First-principles data

| formula | symmetry | case | functional | remark | result |
|---|---|---|---|---|---|
| Cd$_3$SeTe$_2$ | C2 | neutral vacant selenium site (Va$_{Se}$), cell size N$_{atoms}$ = 24 | DFT-PBEsol | - | mean outward shift of the defect site's first shell of neighbours 0.049 Å; largest shift of a host atom 1.208 Å |
| Al$_2$NiNb | I$\bar{4}$m2 | mercury atom occupying an aluminum lattice site (Hg$_{Al}$) (site 1 of 2), substituted fraction x = 1/18 | PET-OMat-S (machine-learned potential) | - | substitution energy 1.72 eV |
| Ag$_3$Cu | Pm$\bar{3}$m | - | EAM (force field) | - | shear modulus (Hill average) 36.29 GPa; Young's modulus (Hill average) 98.83 GPa; energy of mixing from Ag and Cu in the Fm-3m structure 83.36 meV/atom; Poisson's ratio (Hill average) 0.362; longitudinal speed of sound in a polycrystal 4.057 km/s; transverse speed of sound in a polycrystal 1.889 km/s |
| AlGaIn2O6 | #146 | Cd on the Ga site (Cd_Ga), 1 of 4 replaced | DFT-PBEsol | - | net spin moment of the cell 0.999 μB; largest spin moment on one atom 0.094 μB |
| InSc$_4$N$_5$ (100) | C2/m | 4.6 Å slab | PET-OMAD-S (machine-learned potential) | - | surface energy 3.26 J/m2 |
| Nb$_4$KO$_5$F | P4/mmm | boron atom occupying an oxygen lattice site (B$_{O}$) (4-fold site), B doping level: 20% | LAK | - | density of states within about 0.4 eV of the Fermi level 0.365 states/eV per atom |
| NbTa$_5$Co$_2$S$_{12}$ | P321 | - | DFT-PBE | doubtful: it includes the strain energy of another functional's geometry | energy of mixing from CoTa3S6 and CoNb3S6 in the P6322 structure -1.421 meV/atom |
| PbSi$_5$Ge$_6$ | Cm | - | DFT-r2SCAN | - | mean distance from Ge to its 4 nearest neighbours 2.456 Å |
| GeSi$_2$N$_4$ (010) | P2$_1$/m | 5.9 Å slab | WC | doubtful: it includes the strain energy of another functional's geometry | surface energy 2.51 J/m2 |
| Ga$_3$InTe$_2$S$_2$ | P3m1 | iodine atom occupying a tellurium lattice site (I$_{Te}$) (site 2 of 2), substituted fraction x = 1/8 | PBE+D3(BJ) | - | calculated widest gap near the Fermi level 0.319 eV; calculated gap between filled and empty levels 0.000 eV |
| CdZnW2O8 | P2 | - | TPSS | doubtful: it includes the strain energy of another functional's geometry | formation energy -1.83 eV/atom |
| NiFeB (010) | Ima2 | 5.0 Å slab | DFT-PBEsol | - | work function 4.08 eV |